DFT results

## Sc3Pd2Ni (P-3m1), (10-10) surface, 11.8 Å film
SG4 results
E$_{vac}$ − E$_{F}$: 3.23 eV